r2SCAN meta-GGA predicts that LaAg2GaS4 in I-4 has a cell volume per atom of 25 Å3/atom.
PET-OMat-S (machine-learned potential) gives N2 Si1 Zn1 in R3̄m, no. 166 (+0.5% uniaxial strain parallel to [0001]) a cell volume per atom of 9 Å3/atom.
MACE-MPA-0 (machine-learned potential) gives Co4 Pd3 Pt1 in I4/mmm, no. 139 a cell volume per atom of 13 Å3/atom.
DFT (PBEsol) gives Na2 Ni1 Sn1 Te4 in I4̄, no. 82 a cell volume per atom of 30 Å3/atom.
rVV10 predicts that Cr1 Se4 V1 in P2/m, no. 10 (remark: doubtful) has a cell volume per atom of 21 Å3/atom.
DFT (PBEsol) gives Cu2 Mg1 S1 Se3 Sn1 in Cm, no. 8 a cell volume per atom of 23 Å3/atom.
rVV10 predicts that Br1 F1 Sn1 in C2/m, no. 12 (under 4 GPa pressure) has a cell volume per atom of 21 Å3/atom.
DFT (PBEsol) predicts that AgAlIn2 in Amm2 has a cell volume per atom of 21 Å3/atom.
r2SCAN meta-GGA predicts that Hg1 Te6 Zn5 in C222, no. 21 has a cell volume per atom of 30 Å3/atom.
HSE06 hybrid DFT predicts that As2 Ga5 In1 P4 in P1, no. 1 has a cell volume per atom of 22 Å3/atom.
PET-OMat-S (machine-learned potential) gives Ag4TiTe4 in I-42m a cell volume per atom of 30 Å3/atom.
r2SCAN+D3(BJ) gives Cl6 Cu2 Sn1 in R3, no. 146 (-1.5% (0001) biaxial strain) a cell volume per atom of 22 Å3/atom.